Calculated properties

β-Si3N4 [P63/m], vacancy of N next to a vacancy of Si, charge -1, on the N site with 3 Si at 1.73 Å and the N site with 3 Si at 1.73 to 1.74 Å | r2SCAN (remark: the vacancy's electrons may be shared out unevenly) | Bader charge of N (one atom 1.8 Å from the defect's centre) -1.50 e | Bader charge of Si (one atom 1.9 Å from the defect's centre) 3.06 e | Bader charge of N (one atom 2.2 Å from the defect's centre) -2.28 e | Bader charge of Si (one atom 2.3 Å from the defect's centre) 3.07 e | Bader charge of N (one atom 2.5 Å from the defect's centre, the lower in value of 2 sorts there) -2.29 e | Bader charge of N (one atom 2.5 Å from the defect's centre, the higher in value of 2 sorts there) -2.23 e